Calculated properties

low-density amorphous InGaZnO4 (4.75 g/cm³), Ga atom (bonded to 4 O at 1.77 to 1.91 Å), quenched, defect-free, sample ID 4
functional: r2SCAN with semicore states
remark: such values missed their lab check; a learned potential made the glass
gallium-71 quadrupolar coupling C_Q: -27.9 MHz